Computed values

Q: What does SOGGA give for the (110) surface of Hf4O [Fdd2] (14.9 Å film) (remark: doubtful: it includes the strain energy of another functional's geometry)?
A: The surface energy is 2.42 J/m2.

Q: What does SCAN+rVV10 give for a (100)-oriented Al5Ga2N7 surface [No. 12] (slab thickness = 9.1 Å) (remark: doubtful: it includes the strain energy of another functional's geometry)?
A: The surface energy is 1.84 J/m2.

Task: estimate the MACE-MPA-0 (machine-learned potential) result for a (110)-oriented GaCoFeTi surface [No. 216] (slab thickness = 4.1 Å).
Answer: surface energy 2.08 J/m2

Q: What does HSE06 give for a (10-10)-oriented AlZn2AgLa4 surface [No. 166] (slab thickness = 6.1 Å) (remark: doubtful: it includes the strain energy of another functional's geometry)?
A: The surface energy is 0.94 J/m2.

Q: What does HSE06 give for the (0001) surface of Au6CuSn12 [R-3] (7.6 Å film) (remark: doubtful: it includes the strain energy of another functional's geometry)?
A: The surface energy is 0.42 J/m2.

Task: estimate the MS1 result for the (100) surface of Rb2N3I [P4/mbm] (9.3 Å film) (remark: doubtful: it includes the strain energy of another functional's geometry).
Answer: surface energy 0.15 J/m2

Task: estimate the HSE06 result for a (110)-oriented Hf5CN4 surface [No. 12] (slab thickness = 9.1 Å) (remark: doubtful: it includes the strain energy of another functional's geometry).
Answer: surface energy 2.78 J/m2

Task: estimate the MACE-MPA-0 (machine-learned potential) result for a (100)-oriented In4PtMg surface [No. 140] (slab thickness = 3.4 Å).
Answer: surface energy 0.57 J/m2

Q: What does HSE06 give for the (10-10) surface of Ba2Al [P-62m] (7.6 Å film) (remark: doubtful: it includes the strain energy of another functional's geometry)?
A: The surface energy is 0.39 J/m2.

Q: What does r²SCAN give for a (11-20)-oriented NaKGe2As2 surface [No. 156] (slab thickness = 3.8 Å)?
A: The surface energy is 0.41 J/m2.

Q: What does HSE06 give for the (010) surface of ZrTiN [C2/m] (9.5 Å film) (remark: doubtful: it includes the strain energy of another functional's geometry)?
A: The surface energy is 2.33 J/m2.

Q: What does r²SCAN give for a (100)-oriented PtK2H4 surface [No. 136] (slab thickness = 5.6 Å)?
A: The surface energy is 0.24 J/m2.

Q: What does mBEEF give for a (11-20)-oriented Sc2SbSe surface [No. 187] (slab thickness = 9.8 Å) (remark: doubtful: it includes the strain energy of another functional's geometry)?
A: The surface energy is 0.89 J/m2.

Task: estimate the r²SCAN result for a (001)-oriented Sn2Sr5 surface [No. 15] (slab thickness = 8.4 Å).
Answer: surface energy 0.61 J/m2

Q: What does r²SCAN give for a (010)-oriented InCd2CuSe4 surface [No. 8] (slab thickness = 4.2 Å)?
A: The surface energy is 0.30 J/m2.

Task: estimate the r²SCAN result for a (101)-oriented ordered Ta0.1Nb0.9 surface [No. 123] (slab thickness = 12.8 Å).
Answer: surface energy 2.49 J/m2

Task: estimate the LDA result for the (110) surface of Rh3Cu4 [I4/mmm] (9.4 Å film) (remark: doubtful: it includes the strain energy of another functional's geometry).
Answer: surface energy 2.71 J/m2

Q: What does MACE-MPA-0 (machine-learned potential) give for a (10-10)-oriented Al5Co surface [No. 164] (slab thickness = 4.9 Å)?
A: The surface energy is 1.07 J/m2.

Q: What does GAM give for the (11-20) surface of ZnMoF6 [R-3] (13.0 Å film) (remark: doubtful: it includes the strain energy of another functional's geometry)?
A: The surface energy is 0.57 J/m2.

Task: estimate the PBEsol result for the (010) surface of RhAsS [Pca21] (5.8 Å film).
Answer: surface energy 1.50 J/m2

Q: What does HISS give for the (100) surface of CuZn2Al [Pmmn] (4.3 Å film) (remark: doubtful: it includes the strain energy of another functional's geometry)?
A: The surface energy is 0.80 J/m2.

Q: What does rMS-RPBEl give for a (110)-oriented ordered SrMg0.5Zn0.5 surface [No. 123] (slab thickness = 11.0 Å) (remark: doubtful: it includes the strain energy of another functional's geometry)?
A: The surface energy is 0.47 J/m2.

Task: estimate the TM result for a (100)-oriented HgBeS2 surface [No. 33] (slab thickness = 16.0 Å) (remark: doubtful: it includes the strain energy of another functional's geometry).
Answer: surface energy 0.40 J/m2

Task: estimate the PBEsol result for a (0001)-oriented AlCu2Ni3 surface [No. 164] (slab thickness = 18.5 Å).
Answer: surface energy 2.20 J/m2